Calculated properties

Q: What does PBEsol give for BrF$_{2}$Rb (space group P6$_{3}$/mmc)?
A: The volume is 26.9 Å3/atom.

Task: estimate the r2SCAN result for Al$_{2}$AsP (space group P-4m2) (under 2 GPa pressure).
Answer: volume 21.1 Å3/atom

Task: estimate the HSE06 result for Al$_{2}$B$_{2}$NP$_{3}$ (space group C2).
Answer: theoretical E$_{gap}$ 0.87 eV

Q: What does PET-OMAD-S (machine-learned potential) give for AuGa$_{2}$La (space group R-3m)?
A: The volume is 21.3 Å3/atom.

Task: estimate the HSE06 result for BaNa$_{4}$P$_{2}$ (space group R-3m) (at the lattice parameters of Na$_{4}$BaAs$_{2}$).
Answer: theoretical E$_{gap}$ 1.35 eV

Task: estimate the HSE06 result for At$_{2}$Cs$_{2}$I$_{2}$Pb (space group I4/mmm) (under 1.5 GPa pressure).
Answer: volume 51.0 Å3/atom

Task: estimate the r2SCAN result for CdIn$_{2}$MgPt$_{2}$ (space group P-4m2).
Answer: volume 21.4 Å3/atom

Q: What does OFR2 give for Cu$_{2}$HgSe$_{4}$Si (space group I-42m) ((001) plane strained biaxially by -4.5%)?
A: The E$_{strain}$ is 21.60 meV/atom and the average in-plane stress (tensile positive) is -3.595 GPa.

Task: estimate the SevenNet-0 (machine-learned potential) result for H$_{6}$IrLiPb (space group F-43m) (remark: without LO-TO splitting).
Answer: highest phonon wavenumber at q = 0 (without LO–TO splitting) 2041 1/cm

Task: estimate the HISS+SOC result for Cu$_{2}$Se$_{3}$Zr (space group C2/m).
Answer: theoretical E$_{gap}$ 1.30 eV

Q: What does HSE06 give for AsGaNSb (space group Pmn2$_{1}$) (remark: without LO-TO splitting)?
A: The highest phonon wavenumber at q = 0 (without LO–TO splitting) is 552 1/cm.

Q: What does r2SCAN give for AsHf$_{2}$Nb (space group P4/mmm)?
A: The crystal density is 11.55 g/cm3, the mean NN distance is 2.906 Å, the a-axis length is 3.515 Å, the lattice parameter c is 6.106 Å and the mean distance between the arsenic site and the 10 closest atoms is 2.927 Å.

Q: What does PBEsol give for AgSb$_{2}$ (space group P-3m1) (at the lattice parameters of CdSb$_{2}$)?
A: The phonon-limited in-plane resistivity ρ$_{ab}$ at 300 K is 23.04 μΩ-cm, the phonon resistivity ρ$_{ph}$ parallel to c at T = 300 K is 30.13 μΩ-cm, the electron-phonon mass enhancement parameter λ is 0.932 and the electron mean free path at 300 K is 4.900 nm.

Q: What does PBEsol give for MgZnGeSe3S (space group P1)?
A: The formation energy is -0.66 eV/atom.

Q: What does r2SCAN give for AcRb$_{2}$Te$_{4}$Y (space group P2/m)?
A: The volume is 40.9 Å3/atom.

Task: estimate the r2SCAN result for CdGa$_{4}$O$_{10}$Pb$_{3}$ (space group P1) (remark: doubtful).
Answer: m$_{h}$* (harmonic average over directions) 2.386 m0